At the r²SCAN+rVV10 level, GaSn2Bi (I-42d) shows a G-modulus of 21 GPa and an E-modulus of 55 GPa.
According to DFT-r2SCAN, intermetallic LaPd2Ga (#33) has a G-modulus of 27 GPa and an E-modulus of 74 GPa.
At the DFT-r2SCAN level, MgHfBi (I4/mmm) shows a G-modulus of 35 GPa and an E-modulus of 89 GPa.
According to DFT-r2SCAN, Mg3MnNi2 (Fd-3m) has a G-modulus of 50 GPa and an E-modulus of 122 GPa.
According to DFT-r2SCAN, Sc6AsS3 (#11) has a G-modulus of 49 GPa and an E-modulus of 125 GPa.
According to r²SCAN+D4, BiBr2F (#71) has a G-modulus of 13 GPa and an E-modulus of 32 GPa.
According to DFT-PBEsol, intermetallic YSc2Mg2 (#139) has a G-modulus of 20 GPa and an E-modulus of 52 GPa.
According to DFT-r2SCAN, Li3GdSb2 (P-3m1) has a G-modulus of 36 GPa and an E-modulus of 85 GPa.